r2SCAN+rVV10 predicts that an anatase TiO2/SnO2 (100) superlattice (2 and 1 cation planes in turn, stress-free, space group Imma) (remark: not checked against measurements) has a share of O in the valence band edge of 0.96, a share of Ti in the conduction band edge of 0.94 and a share of O in the conduction band edge of 0.05. r2SCAN+rVV10 predicts that rutile-phase TiO2 in which, per 16 formula units, W occupies 2 of the Ti sites and 1 Ti site is left empty (lowest arrangement found, stress-free, space group Fmmm) (remark: not checked against measurements) has a share of O in the valence band edge of 0.96, a share of Ti in the conduction band edge of 0.75, a share of W in the conduction band edge of 0.19 and a share of O in the conduction band edge of 0.06. r2SCAN+rVV10 predicts that perovskite-type CaTiO3 in which zinc replaces 1 of the calcium atoms in 8 formula units (stress-free cell, symmetry Pm) (remark: not checked against measurements) has a share of O in the valence band edge of 0.95 and a share of Ti in the conduction band edge of 0.95. r2SCAN+rVV10 predicts that perovskite (SrTiO3)_8 containing 2 Sr-site Bi and 2 Ti-site Sc (SQS (one configuration), zero-stress relaxation, space group Cc) (remark: not checked against measurements) has a share of O in the valence band edge of 0.93, a share of Ti in the conduction band edge of 0.90 and a share of O in the conduction band edge of 0.07. r2SCAN+rVV10 gives a rock-salt BaO supercell with 1 of its 16 Ba atoms replaced by Ca (R3m, cell relaxed at zero pressure) (remark: not checked against measurements) a share of O in the valence band edge of 0.86, a share of Ba in the valence band edge of 0.14 and a share of Ba in the conduction band edge of 0.92.